Calculated properties

When antimony in copper at +0.9 GPa and 350 °C is calculated with VASP (PBE) (remark: positive pressure is hydrostatic tension), the E$_{bind}$(sol–vac) is 0.499 eV, the exchange barrier is 0.440 eV, the activation energy for solute diffusion is 1.35 eV and the base-10 logarithm of the solute diffusivity D in cm²/s is -12.95.
We ran VASP (PBE) on tantalum in copper at +0.9 GPa and 500 °C (remark: positive pressure is hydrostatic tension) and found that its E$_{bind}$(sol–vac) is 0.0612 eV, its relaxation volume of the solute is 8.42 Å^3, its frequency prefactor is 3.97 THz and its base-10 logarithm of the solute diffusivity D in cm²/s is -13.24.